LDA gives Ca-Zr co-doped wurtzite AlN with 8.33% Ca and 8.33% Zr on the cation sites ((0001) film, +2% biaxial strain, one Al40Ca4Zr4N48 SQS) (remark: not checked against measurements) a c-axis longitudinal speed of sound under open-circuit conditions of 8.95 km s⁻¹.
r2SCAN gives B-doped wurtzite Al0.67Sc0.33N with B on 16.7% of cation sites ((0001) film, +1% biaxial strain, one Al24Sc16B8N48 SQS) (remark: not checked against measurements) a c-axis longitudinal speed of sound under open-circuit conditions of 8.31 km s⁻¹.
r2SCAN gives wurtzite Al0.67Sc0.33N with Ca on 2.08% of the cation sites and O on 2.08% of the anion sites (0 GPa, Al31Sc16CaN47O quasirandom supercell, single configuration) a c-axis longitudinal speed of sound under open-circuit conditions of 8.72 km s⁻¹.
r2SCAN+rVV10 predicts that wurtzite AlN with Mg on 8.33% of the cation sites and Ti on 8.33% of the cation sites ((0001) film at 0% biaxial strain, one quasi-random Al40Mg4Ti4N48 cell) (remark: not checked against measurements) has a c-axis longitudinal speed of sound under open-circuit conditions of 10.24 km s⁻¹.
r2SCAN gives wurtzite Al0.67Sc0.33N doped with Ti (6.25% of cation sites), charge-compensated by cation vacancies (2.08% of cation sites) (0 GPa, Al28Sc16Ti3N48 quasirandom supercell, single configuration) a c-axis longitudinal speed of sound under open-circuit conditions of 8.08 km s⁻¹.
r2SCAN predicts that Ca-Ti co-doped wurtzite AlN with 8.33% Ca and 8.33% Ti on the cation sites ((0001) film, -3% biaxial strain, one Al40Ca4Ti4N48 SQS) (remark: not checked against measurements) has a c-axis longitudinal speed of sound under open-circuit conditions of 10.54 km s⁻¹.
HSE06 gives Mg-doped wurtzite ZnO with Mg on 33.3% of cation sites (0 GPa, Zn32Mg16O48 quasirandom supercell, single configuration) (remark: not checked against measurements) a c-axis longitudinal speed of sound under open-circuit conditions of 6.85 km s⁻¹.
r2SCAN gives wurtzite GaN with Gd on 16.7% of the cation sites ((0001) film at 0% biaxial strain, one quasi-random Ga40Gd8N48 cell) (remark: not checked against measurements) a c-axis longitudinal speed of sound under open-circuit conditions of 6.73 km s⁻¹.